{"compound": "free-standing Hf0.5Zr0.5O2 slab (parent phase: polar orthorhombic Pca21, orientation: (001), cation layers: 12)", "system": "polar c axis, layer-by-layer Hf/Zr ordering, OH⁻ and H⁺ adsorbed on the positive and negative faces respectively, each at 1 per 26 Å²", "method": "r2SCAN+rVV10", "remark": "not checked against measurements", "CN_eff (cation layer 7 from the polarization's positive face)": 6.8, "CN_eff (cation layer 8 from the polarization's positive face)": 6.8, "CN_eff (cation layer 9 from the polarization's positive face)": 6.8, "CN_eff (cation layer 10 from the polarization's positive face)": 6.8, "CN_eff (cation layer 11 from the polarization's positive face)": 6.7, "CN_eff (cation layer 12 from the polarization's positive face)": 5.7}